## BN (P-6m2), sheet, 4 layers
rev-vdW-DF2 results
cleavage energy: 0.4 J/m²